Simulation summary

When ordered Ba0.25Ca0.25Sr0.5Au2 (C2/m, monoclinic) is calculated with r2SCAN meta-GGA, the average distance from Ba to its 12 nearest neighbors is 3.422 Å and the average distance from Ca to its 12 nearest neighbors is 3.336 Å.
We ran LAK on TaNiSi (F-43m) (at 20 GPa) and found that its V/N is 14 Å3/atom.
When ZrSnSe4 (P2/m, monoclinic) is calculated with vdW-DF-cx, the V/N is 26 Å3/atom.
When In5N4P (R3m, rhombohedral) (-1.5% [0001] uniaxial strain) is calculated with r2SCAN meta-GGA, the mean lateral strain ε_lat is 0.404 %.
We ran DD-r2SCANH on CaMgTe2 (P-4m2) and found that its calculated band gap E_g is 3.9 eV.
When Hf2RhCu (P4/mmm, tetragonal) is calculated with DFT (PBEsol), the V/N is 17 Å3/atom.
When BaVF6 (R-3m) is calculated with WC, the maximum spin magnetic moment on a single atom is 0.937 μB.
When aluminium diboride (AlB2) (P6/mmm, hexagonal) (+1% [0001] uniaxial strain) is calculated with HSE06 hybrid DFT, the calculated band gap E_g is 0.0 eV.
When ZrTaB4 (Immm, orthorhombic) is calculated with DFT-LDA, the formation energy from the elements is -0.9 eV atom⁻¹.
We ran HSEsol+SOC on BaCaMg (P4/nmm, tetragonal) and found that its calculated band gap E_g is 0.0 eV.
We ran r2SCAN+rVV10 on Mg3Au2Ag (P4/mmm, tetragonal) and found that its calculated band gap E_g is 0.0 eV.
We ran PBEsol+D3 on ordered In0.25Al0.75Sb (I-42m, tetragonal) (remark: doubtful: it includes the strain energy of another functional's geometry) and found that its formation energy from the elements is -0.1 eV atom⁻¹.